DFT results

- rock salt strontium selenide (Fm-3m): DFT (LDA) (remark: of the electrons alone, at long wavelengths) RI 2.35, optical anisotropy Δn 0.000 [experimental value: refractive index 2.22 (at 589 nm)]